crystal  space group  case  method  remark  result
Al$_4$CuMo  I4/mmm  indium incorporated on the aluminum sublattice, 1 in 16  BEEF-vdW  -  density of states within about 0.4 eV of the Fermi level 0.185 states/eV per atom
BrClO$_2$Sc$_2$  -  freestanding sheet  HSE  doubtful  electron affinity 3.39 eV
Sb$_3$Se$_4$  R$\bar{3}$m  bromine incorporated on the selenium sublattice (3-fold site), 1 in 16  SevenNet-l3i5 (machine-learned potential)  doubtful: it includes the strain energy of another functional's geometry  substitution energy 0.10 eV
CaCu$_2$Mg$_5$(010) surface  Immm  8.2 Å film  HSEsol  -  work function 3.33 eV
MnO$_8$Pt$_3$  R$\bar{3}$m  freestanding sheet, 1 layer  PBEsol+SOC  not the ground state  largest spin moment on one atom 2.799 μB; largest orbital moment on one atom, in size 0.025 μB
GeMnNi$_4$(100) surface  C2/m  15.0 Å film  GGA-PBEsol  -  density of states within about 0.2 eV of the Fermi level 0.886 states/eV per atom; spin polarisation near the Fermi level 3.53 %; largest spin moment on one atom 2.975 μB
SO3  P21/c  Nb substituting for S, 1 in 8  HSE06+D3(BJ)  -  computed gap between filled and empty levels 3.099 eV; net spin moment of the cell 1 μB; largest spin moment on one atom 0.705 μB
HLiTe(110) surface  Pmc2$_1$  3.7 Å film  GGA-PBEsol  -  electron affinity 2.11 eV
Cu$_3$Te$_4$Zn  P$\bar{4}$3m  neutral copper antisite on the tellurium site, 32-atom cell  r²SCAN  -  density of states within about 0.4 eV of the Fermi level 0.617 states/eV per atom
NbPd$_4$Pt  Cmmm  -  r2SCAN+SOC  doubtful: it includes the strain energy of another functional's geometry  energy of formation -0.41 eV per atom
Bi$_6$S$_5$SeTe$_3$  Cm  -  HSE06+D3  -  computed band gap 1.13 eV
CoNi$_2$Pd(11$\bar{2}$0) surface  R3m  5.1 Å film  GGA-PBEsol  -  net moment 0.89 μB per atom
CGa$_2$Ti$_6$  P$\bar{6}$2m  -  r²SCAN  -  lattice constant a 6.933 Å; lattice constant c 3.185 Å
FeMnS$_3$(010) surface  P2$_1$/m  9.7 Å film  HSEsol  -  largest spin moment on one atom 3.378 μB
RhTa$_5$(010) surface  Cmmm  20.3 Å film  GGA-PBEsol  -  surface energy 3.02 J/m²
BaGa$_9$Ir$_2$  P6/mmm  neutral barium antisite on the iridium site, 24-atom cell, from the pure elements  r²SCAN  -  defect formation energy 10.30 eV
CCsO$_3$(11$\bar{2}$0) surface  R$\bar{3}$c  5.9 Å film  GGA-PBEsol  -  surface energy 0.15 J/m²
Br$_2$Ca$_3$Cu$_2$O$_4$  I4/mmm  -  r2SCAN+D3(BJ)-ATM  -  volume 15.8 Å³ per atom
Ge$_3$Y$_5$  P6$_3$/mcm  chromium incorporated on the germanium sublattice, 1 in 12  r²SCAN  -  substitution energy 3.62 eV
AsGa$_2$N  Pm  oxygen incorporated on the nitrogen sublattice (site 3 of 3), 1 in 6  DFT-LDA  doubtful: it includes the strain energy of another functional's geometry  substitution energy -2.42 eV
Mn2Pt9Sn  P4/mmm  neutral Pt vacancy (site 4 of 4), 24-atom cell  GGA-PBEsol  -  density of states within about 0.4 eV of the Fermi level 0.705 states/eV per atom; spin polarisation near the Fermi level 28.80 %; net spin moment of the cell 16.47 μB; largest spin moment on one atom 3.783 μB
Cd$_2$MgS$_3$  Cc  -  PET-OMat-S (machine-learned potential)  -  volume 25.1 Å³ per atom
ordered Cd$_{0.5}$Zn$_{0.5}$S  I$\bar{4}$2d  -  vdW-DF-cx  -  elastic constant C44 33.34 GPa; Poisson's ratio (Hill average) 0.346; longitudinal speed of sound in a polycrystal 4.644 km/s; transverse speed of sound in a polycrystal 2.256 km/s; elastic Debye temperature 267.2 K
Ge$_4$Pt$_3$RuSr$_2$  P$\bar{4}$m2  neutral platinum self-interstitial, 30-atom cell  HSE12  -  density of states within about 0.4 eV of the Fermi level 0.264 states/eV per atom